- GePN3 in P21: r²SCAN valence-band separation Ev1 − Ev2 0.00 eV
- ordered Ta0.5Nb0.5Cr2 in F-43m: r²SCAN elastic stiffness C11 330 GPa, elastic stiffness C12 212 GPa, elastic stiffness C44 86.5 GPa
- Cs3Zr2P5S18 in Cc: r2SCAN+rVV10 energy above the convex hull 0.0 meV/atom, cohesive energy 4.07 eV/atom, density ρ 2.77 g/cm³
- ErPd2Ge in Pnma: r²SCAN interband contribution to ε2 at 3 eV 12, interband contribution to ε2 at 5 eV 7.3